{"formula": "AlMe2Cl adsorbed on bare wurtzite ZnO(10-10)", "case": "coverage 0.75 per nm², intact", "xc": "r2SCAN+rVV10", "remark": "at best metastable, as a reacted form is lower in r2SCAN+rVV10", "shortest interfacial Cl-Zn bond, adsorbate Cl to substrate Zn [Å]": 2.33, "shortest interfacial Al-O bond, adsorbate Al to substrate O [Å]": 1.81, "largest-magnitude change in Al-Cl bond length on adsorption (signed) [Å]": 0.210, "largest-magnitude change in Al-C bond length on adsorption (signed) [Å]": 0.030}
{"formula": "amorphous Si₃N₄ with 4.3×10¹⁴ cm⁻² NH₂ and 4.3×10¹⁴ cm⁻² NH", "case": "reaction SiH2I2 → SiH2I* + I*, 1.16 nm² cell", "xc": "ωB97M-V//r2SCAN+rVV10", "remark": "not checked against measurements; its edge-sharing tetrahedra may be unusually reactive; one patch of a glass that a learned potential made; the slab has a lower form", "energy of the adsorbed products relative to the separated reactants [eV]": -1.07}
{"formula": "otherwise Cl-covered Si(001)-2×1", "case": "reaction In(CH3)3(g) → In(CH3)2* + CH3* (dissociative adsorption) at the two atoms of one dimer (bare Si and bare Si), 2.36 nm² cell", "xc": "HSE06-D3(BJ)//r2SCAN+rVV10 with a ωB97M-V cluster correction", "remark": "not checked against measurements", "energy of reaction from isolated reactants to product [eV]": -3.56}
{"formula": "sinoite (Si₂N₂O)", "case": "Hᵢ–Hᵢ, in its lowest form at each charge", "xc": "DD-r2SCAN", "remark": "the pair may not be bound; not checked against measurements", "transition level (2+/0) above Ev [eV]": 2.56, "rate of change with pressure of ET − EV for the (+2/0) level [meV/GPa]": 35, "pressure derivative of the (+2/0) level depth below the conduction-band minimum [meV/GPa]": 28}
{"formula": "Sr₃Ti₂O₇ in the Ruddlesden-Popper structure with potassium on strontium sites and tantalum on titanium sites (2 K and 2 Ta in 2 formula units)", "case": "lowest arrangement found, stress-free, space group C2, the ideal Ruddlesden-Popper cell's axes a ≤ b", "xc": "r2SCAN+rVV10", "remark": "not checked against measurements", "unit-cell edge length a [Å]": 3.913, "b-axis length [Å]": 3.914, "cell length c [Å]": 20.973, "V/f.u. [Å³]": 160.59, "average cation–anion–cation bond angle between linked octahedra [degrees]": 166.9}
{"formula": "amorphous In-Ga-Zn oxide (In:Ga:Zn = 1:1:4)", "case": "Zn atom (bonded to 3 O; to 4 O without the defect; 2.46 Å from the defect) at an O vacancy (charge +2; the missing O was bonded to 1 In and 3 Zn; nearest metals In at 2.0 Å, Zn at 2.4 Å, Zn at 2.4 Å, Zn at 2.5 Å and Zn at 3.1 Å)", "xc": "r²SCAN", "remark": "such values missed their lab check; a learned potential made the glass", "⁶⁷Zn quadrupolar coupling constant C_Q [MHz]": 52.0, "ηQ": 0.45}
{"formula": "Ru(0001)-(2×2) with 0.25 ML of O in hcp sites", "case": "C atom (bonded to 3 H and C) of intact adsorbed BuSH, coverage 0.99 per nm²", "xc": "r2SCAN+rVV10", "shortest C–H bond length [Å]": 1.09, "largest bond length d(C–H) [Å]": 1.11, "C-C bond distance [Å]": 1.52, "z − z(top heavy atom of the adsorbate-free surface) [Å]": 2.3}
{"formula": "model native oxide of Mo: a-MoO₃, 4.1 OH nm⁻²", "case": "reaction O-[C6H11]* + MoO2Cl2 → O-MoO2Cl* + [C6H11]Cl at a full inhibitor layer of 3-hexyne (bound by hexyne + H* → C6H11*; 2.7 per nm²), less one molecule per cell,, 1.46 nm² cell", "xc": "optB88-vdW//r2SCAN+rVV10", "remark": "not checked against measurements; an unconfirmed saddle; one patch of a glass that a learned potential made", "transition-state level, with the zero of energy at the separated reactants [eV]": 1.29, "Ea from the adsorbed state [eV]": 2.06}
{"formula": "HfO₂(1̄11) (monoclinic, hydroxylated, 2.3 terminal OH nm⁻² + 2.3 bridging OH nm⁻²)", "case": "surface O atom (bonded to 3 Hf, and to Si of the adsorbate; 1.2 Å below the adsorbate-free surface's top heavy atom) beside intact adsorbed Si2H6, coverage 0.76 per nm²", "xc": "r2SCAN+rVV10", "shortest O–Hf bond length [Å]": 2.25, "largest bond length d(O–Hf) [Å]": 2.39, "bond length between surface O and adsorbate Si [Å]": 1.72}
{"formula": "a-SiO₂ with 4.1 surface OH sites per nm²", "case": "etch step (*O)3SiCl + HF(g) → (*O)2SiClF + *OH (HF breaking the Si-O back bond), at the Si that starts bonded to O at 1.61, O at 1.63, O at 1.64 and Cl at 2.01 Å, whose 1.64 Å bond breaks, 1.45 nm² cell", "xc": "r2SCAN+rVV10", "remark": "one patch of a glass that a learned potential made; one site of one small amorphous model; the surface is metastable, as it has a lower form", "zero-point contribution to the activation barrier measured from the adsorbed reactant [eV]": -0.08, "zero-point correction to the barrier measured from the separated reactants [eV]": 0.00, "ΔE_ZPE of adsorption into the pre-reaction state [eV]": 0.08, "ZPE correction to the reaction energy (separated reactants → product) [eV]": 0.09}
{"formula": "Cl-covered Ge(111)", "case": "reaction AsH3(g) + Cl* → AsH2* + HCl(g) (exchange with a surface group; the two bonds swap partners) at a surface Ge atom, 1.25 nm² cell", "xc": "HSE06-D3(BJ)//r2SCAN+rVV10 with a CCSD(T) cluster correction", "remark": "not checked against measurements", "activation barrier from the adsorbed state [eV]": 1.66, "ΔE‡ measured from the infinitely separated reactants [eV]": 1.51, "Ea,rev (from adsorbed products) [eV]": 1.89, "maximum uphill energy along the full pathway through desorption, from any state to any later one [eV]": 1.66}
{"formula": "gas-phase dissociative ionization e⁻ + BH(OEt) → B(OEt) + H⁺ + 2 e⁻", "xc": "PBE0-D3(BJ)//ωB97X-D3(BJ)", "remark": "not checked against measurements", "thermochemical reaction threshold ΔE(0 K) [eV]": 16.15}